DFT results

Compound; Symmetry; Functional; Remark; Result
TiTaMo; Cm; r²SCAN; -; formation energy per atom -0.10 eV/atom
Au4BiSb3; Pm-3m; r²SCAN; -; formation energy per atom 0.00 eV/atom
Ca3Mg3Zn; P21/m; r²SCAN; -; Fermi-level density of states 0.56 per eV per atom
Ba2YCu2CoO7; Pmmm; r2SCAN+U; -; "shortest Co–O bond length 1.80 angstrom; shortest Cu–O bond length 1.93 angstrom; shortest Y–O bond length 2.39 angstrom; shortest Ba–O bond length 2.75 angstrom"
CaMg4Pd5; P4/mmm; r²SCAN; -; "interband contribution to ε_2 at 3 eV 6.1; interband contribution to ε_2 at 5 eV 4.0"
Li8NpSe6; R-3; r²SCAN; -; "energy above the ground-state hull 3 meV atom⁻¹; cohesive energy of the solid 3.62 eV/atom; density 4.26 g/cc; formation enthalpy with spin-orbit coupling -1.475 eV/atom"
Sr2Pt2Bi; C2/c; r2SCAN+rVV10; -; "L* (CIELAB colour) 73; CIELAB a* 0.00; color parameter b* 4; chroma (C*_ab) 4"
Sr2Ir2GaSi; P4mm; r²SCAN; metallic, and in good metals electrons carry most of the heat; "electronic part of the thermal conductivity at room temperature derived from the electrical resistivity via the W–F law 21 W m-1 K-1; Pugh's ratio B/G 1.23; longitudinal elastic wave velocity (v_l) 3.54 km s⁻¹; shear-wave speed c_s 2.21 km s⁻¹; mean sound velocity v_m 2.43 km s⁻¹; T_Debye 254 K; minimal lattice thermal conductivity (k_min) 0.54 W m-1 K-1"
Hf2CoCu; Fm-3m; r²SCAN; -; "saturation magnetisation μ_0M_s 0.081 T; spin polarization at E_F 14 %"
La2AgSb4; P-4m2; r2SCAN+rVV10; -; "average partial charge on lanthanum by Bader partitioning 1.53 e; average partial charge on silver by Bader partitioning -0.44 e; average partial charge on antimony by Bader partitioning -0.65 e"
harmunite (CaFe2O4); -; r2SCAN+U; -; "electric field gradient (EFG) V_zz at calcium nuclei -1.29 ×10²¹ V/m²; EFG asymmetry parameter η at the Ca site 0.22; Ca quadrupolar coupling constant C_Q (absolute value) 1.27 MHz; highest Ca NQR frequency 0.271 MHz"
AgPdSn2F11; C2/m; r²SCAN; -; "mean Bader atomic volume of silver 19.1 Å^3; mean Bader atomic volume of palladium 15.2 Å^3; mean Bader atomic volume of tin 9.0 Å^3; mean Bader atomic volume of fluorine 15.1 Å^3"
YRu2P2; I4/mmm; r²SCAN; -; Fermi-level density of states 0.38 per eV per atom
Ag3Zn2F8; C2/m; r²SCAN; -; bulk modulus B 29 GPa
NaAtO2F2; Cmcm; r²SCAN; -; formation energy per atom -1.54 eV/atom
UO2(OH)2; Cmce; r2SCAN+rVV10; -; "average partial charge on uranium by Bader partitioning 3.08 e; average partial charge on oxygen by Bader partitioning -1.08 e; average partial charge on hydrogen by Bader partitioning 0.62 e"
HfNiPtAl; F-43m; r²SCAN; -; "number of 3p electrons per aluminum atom in filled states 2.5; aluminum 3p band centre (filled states only, Fermi level at zero) -3.93 eV"
ScMg2Pd9; P4/mmm; r²SCAN; -; "real permittivity ε′ at 633 nm 5.7; imaginary part of the relative permittivity at 633 nm 21"
TiRhIrAl; F-43m; r²SCAN; -; net magnetic moment μ 0.21 Bohr magnetons per atom
ScZrTe3; C2/m; r2SCAN+rVV10; -; "volume-specific absorption cross-section σ_abs/V of a small sphere in H₂O (400–700 nm) 15 μm²/μm³; volume-specific absorption cross-section σ_abs/V of a small sphere in H₂O (700–1350 nm) 7.7 μm²/μm³"
Ba2Zn4InSi3; P-4m2; r²SCAN; -; "average partial charge on barium by Bader partitioning 1.21 e; average partial charge on zinc by Bader partitioning -0.01 e; average partial charge on indium by Bader partitioning -0.09 e; average partial charge on silicon by Bader partitioning -0.77 e"
TlCuSn2S4; Cmcm; r²SCAN; -; Fermi-level density of states 0.072 per eV per atom
LaPdCuGa2; P4/nmm; r²SCAN; -; "average partial charge on lanthanum by Bader partitioning 1.58 e; average partial charge on palladium by Bader partitioning -1.09 e; average partial charge on copper by Bader partitioning -0.45 e; average partial charge on gallium by Bader partitioning -0.02 e"
GdIG (Gd3Fe5O12); -; r2SCAN+U; -; "mean Bader atomic volume of gadolinium 13.9 Å^3; mean Bader atomic volume of iron 8.7 Å^3; mean Bader atomic volume of oxygen 13.1 Å^3"
CaAg2RuF8; P2/m; HSE06; -; calculated smallest direct band-gap energy E_g,dir 2.13 eV
Sr2AcNpN4; P2/m; r²SCAN; -; average electron effective mass 0.67 m_0
Pd8CuZn2; C2/m; r²SCAN; -; "unscreened intraband plasma energy 4.00 eV; smallest principal Drude plasma energy ħω_p 3.56 eV; negative of the ratio of the real to the imaginary part of the permittivity at 633 nm 0.50; solar absorptance of an opaque sample 33 %; light transmittance τ_v of a 10 nm layer 25 %; spectral width of the indefinite-permittivity range 0.00 eV"
AgBi2O4; P4/ncc; r²SCAN; -; "shortest Ag–O bond length 2.13 angstrom; shortest Bi–O bond length 2.13 angstrom"
MnFe2Co; I4/mmm; r²SCAN; -; "volume-specific absorption cross-section σ_abs/V of a small sphere in H₂O (400–700 nm) 9.0 μm²/μm³; volume-specific absorption cross-section σ_abs/V of a small sphere in H₂O (700–1350 nm) 3.6 μm²/μm³"
RbCd2F6; P-31m; r²SCAN; -; transport spin polarisation -100 %
Y3IrAl3SnGe; P-6; r²SCAN; -; interband ε_2 averaged over 800–2500 nm 11
Nb2Rh9Ga; P4/mmm; r²SCAN; -; "partial DOS of Nb 4d states at E_F per eV and Nb atom 0.44; partial DOS of Rh 4d states at E_F per eV and Rh atom 0.61; partial DOS of Ga 4s states at E_F per eV and Ga atom 0.084; partial DOS of Ga 4p states at E_F per eV and Ga atom 0.15"